Calculated properties

crystal  system  theory  remark  result
Cl/NH-terminated β-Si₃N₄(0001) (6.0 Cl nm⁻², 6.0 NH nm⁻²)  reaction N-H* + HfCl4 → N-HfCl3* + HCl, surface cell area 1.50 nm²  HSE06-D3(BJ)//r2SCAN+rVV10  r2SCAN+rVV10 missed its lab check on barriers; a lower path may exist  activation barrier (from the adsorbed state) 3.60 eV; transition-state energy (relative to the separated reactants) 3.14 eV
clean (101̄0) facet of Ru  reaction C5H14NSi* → CH2* + C4H12NSi* at a full inhibitor layer of (dimethylamino)trimethylsilane (bound by SiMe3(NMe2) → SiC5H14N* + ½ H2; 2.2 per nm²), surface cell area 0.92 nm²  r2SCAN+rVV10  r2SCAN+rVV10's magnetism here may be an artefact  Si-C distance at the transition state (a bond that the reaction breaks) 1.98 Å; lower bound on the transition state's imaginary frequency 138 cm-1; zero-point correction to the activation barrier -0.01 eV